MnRhSe$_3$Tl in Cmcm / r2SCAN / DOS-weighted average of E − E$_{VBM}$ over occupied Rh 4d states -2.47 eV / number of 4p electrons per selenium atom in filled states 4.5 / DOS-weighted average of E − E$_{VBM}$ over occupied Se 4p states -3.24 eV
BeCl$_4$RbTl in P2$_1$/m / r2SCAN+rVV10 / average partial charge on rubidium by Bader partitioning 0.86 e / average partial charge on thallium by Bader partitioning 0.78 e / average partial charge on beryllium by Bader partitioning 1.72 e / average partial charge on chlorine by Bader partitioning -0.84 e
CoNiCuS4 in Imma / r2SCAN / interband part of Im ε(ω) at a photon energy of 3 eV 11 / interband part of Im ε(ω) at a photon energy of 5 eV 5.2
LuFe2O4 in Pm / r2SCAN+U / K/μ 2.26 / longitudinal speed of sound 5.95 km s⁻¹ / S-wave velocity V$_S$ 3.14 km s⁻¹ / average sound velocity 3.51 km s⁻¹ / Debye temperature θ$_D$ 468 K / minimal lattice thermal conductivity (k$_{min}$) 1.4 W m-1 K-1
GaLa$_3$ in P6$_3$/mmc / r2SCAN (remark: metallic, and in good metals electrons carry most of the heat) / K/μ 2.23 / longitudinal speed of sound 3.08 km s⁻¹ / S-wave velocity V$_S$ 1.63 km s⁻¹ / average sound velocity 1.82 km s⁻¹ / Debye temperature θ$_D$ 174 K / minimal lattice thermal conductivity (k$_{min}$) 0.36 W m-1 K-1
MnNiRhSn in F$\bar{4}$3m / r2SCAN / N(E$_F$) with SOC 0.75 per eV per atom
Cl$_4$FPu in I4/m / r2SCAN+rVV10 / elastic tensor component C$_{11}$ 14.2 GPa / elastic tensor component C$_{12}$ 6.8 GPa / elastic tensor component C$_{13}$ 8.4 GPa / elastic tensor component C$_{33}$ 128 GPa / elastic tensor component C$_{44}$ 9.9 GPa / elastic tensor component C$_{66}$ 8.7 GPa
Pd2Ag in C2/m / r2SCAN / elastic tensor component C$_{44}$ 40.5 GPa / elastic tensor component C$_{55}$ 53.4 GPa / elastic tensor component C$_{66}$ 34.5 GPa / elastic tensor component C$_{15}$ -19.8 GPa / elastic tensor component C$_{25}$ 10.7 GPa / elastic tensor component C$_{35}$ 8.3 GPa